DFT results

Task: estimate the DFT (r2SCAN) result for a Zr$_\text{Th}$ center in SnThI$_6$ (P$\bar{3}$1c) (1 in 4).
Answer: a-axis length 7.635 angstrom, lattice parameter c 14.04 angstrom, mean dopant-site bond length (CN = 6) 2.879 angstrom and relative change in mean atomic volume -2.245 %

Q: What does hybrid DFT (HSE06) give for a CaSr$_2$O$_3$(10$\bar{1}$0) slab (P$\bar{3}$m1) (6.1 Å film)?
A: The surface energy σ is 1.53 J/m2.

Task: estimate the DFT (r2SCAN) result for an AlTaB(100) slab (Cmcm) (8.2 Å film).
Answer: work function Φ 4.55 eV

Q: What does DFT (r2SCAN) give for a Na$_2$KSb(110) slab (Fm$\bar{3}$m) (13.6 Å film)?
A: The surface energy σ is 0.42 J/m2.

Task: estimate the PET-OMat-S (machine-learned potential) result for a Li$_\text{Ni}$ center in NiPtFeMn (Imm2) (1 in 8).
Answer: substitutional energy 0.32 eV

Q: What does DFT (r2SCAN) give for a Co$_5$Ir$_2$(001) slab (C2/m) (5.6 Å film)?
A: The surface energy σ is 2.44 J/m2.

Task: estimate the DFT (LDA) result for Ni$_2$ScSb (Fm$\bar{3}$m).
Answer: V/N 14.2 Å3/atom

Task: estimate the hybrid DFT (HSE06) result for an In$_\text{Bi}$ center in BiZr$_2$As (P6$_3$/mmc) (1 in 8).
Answer: substitutional energy 1.32 eV

Task: estimate the DFT (r2SCAN) result for an ordered Ba$_{0.8}$Ca$_{0.2}$F$_2$(101) slab (I4/m) (10.2 Å film).
Answer: theoretical minimum direct band gap 6.458 eV

Q: What does vdW-DF-cx give for Fe substituting for Si in ilmenite-type ZnSiO3 (R-3) (1 in 8)?
A: The total spin moment m$_s$ of the cell is 2 μB and the maximum local spin moment is 1.684 μB.

Task: estimate the DFT (LDA) result for a neutral F vacancy in Rb2OsF6 (P-3m1) (27-atom cell).
Answer: D(E) averaged from about 0.4 eV below to about 0.4 eV above E$_F$ 0.474 states/eV per atom, electron spin polarization in an energy window around E$_F$ -95.06 %, total spin moment m$_s$ of the cell 7 μB and maximum local spin moment 2.274 μB

Q: What does hybrid DFT (HSE06) give for Co$_4$W$_3$NbGe$_4$ (Pm)?
A: The formation energy per atom is 0.06 eV per atom.

Task: estimate the DFT-PBEsol result for Au$_6$Cu$_2$Ti$_3$Zr (I4mm).
Answer: D(E) averaged from about 0.4 eV below to about 0.4 eV above E$_F$ 0.651 states/eV per atom, electron spin polarization in an energy window around E$_F$ 18.35 %, maximum local spin moment 0.336 μB and formation energy referenced to the P4mm phases of Zr$_2$CuAu$_3$ and Ti$_2$CuAu$_3$ 10.57 meV atom⁻¹

Q: What does DFT-PBEsol give for a Ga$_4$InP$_2$Sb$_3$(11$\bar{2}$0) slab (R3m) (6.3 Å film)?
A: The ionisation energy is 4.87 eV.

Task: estimate the hybrid DFT (HSE06) result for a PbPdF$_6$(11$\bar{2}$0) slab (R$\bar{3}$m) (7.3 Å film).
Answer: conduction band minimum below the vacuum level 6.35 eV

Task: estimate the r²SCAN+SOC result for a C$_\text{i}^{×}$ center in VTa$_4$HfC$_4$ (P2/m) (30-atom cell, from the pure elements) (remark: doubtful: it includes the strain energy of another functional's geometry).
Answer: ΔE$_f$ 0.29 eV

Task: estimate the rVV10 result for a two-dimensional structure of Sn$_2$Ti$_2$ZrS$_{10}$ (C2/m) (2 layers).
Answer: ionisation energy 6.56 eV

Task: estimate the DFT-PBEsol result for CsRbNiCl5 (Imm2).
Answer: bulk modulus K 13 GPa

Task: estimate the DFT (LDA) result for F substituting for O (next to 3 Bi) in MgBi4O8 (P-1) (6.25% F) (remark: doubtful).
Answer: total spin moment m$_s$ of the cell 0.466 μB and maximum local spin moment 0.056 μB

Task: estimate the PET-OMAD-S (machine-learned potential) result for In2B2PSb3 (P-4m2).
Answer: V/N 23.2 Å3/atom

Q: What does DFT-PBEsol give for an Ag$_\text{i}^{×}$ center in AlZn$_2$Ag$_4$ (Cmmm) (28-atom cell) (remark: doubtful: the cells may differ in a second way, such as a distortion that only some of them made, so their differences needn't come from the stated change)?
A: The largest host-atom relaxation distance is 2.250 angstrom.

Task: estimate the hybrid DFT (HSE06) result for PtCo (P$\bar{1}$).
Answer: theoretical E$_{gap}$ 0.00 eV
Experimentally, PtCo (P4/mmm) has a band gap of 0 eV (metallic, no gap).

Q: What does BEEF-vdW give for an Ag$_\text{Pt}$ center (4-fold site) in Al$_4$Pt$_3$IrSr$_2$ (C222) (1 in 9)?
A: The D(E) averaged from about 0.4 eV below to about 0.4 eV above E$_F$ is 0.505 states/eV per atom.

Task: estimate the DFT (r2SCAN) result for the (11$\bar{2}$0) face of CuInS$_2$ (copper indium sulfide) (R3m) (3.9 Å film).
Answer: mean NN distance 2.309 angstrom, vertical distance between the film's topmost and bottommost nuclei 2.518 angstrom and smallest interatomic separation 2.204 angstrom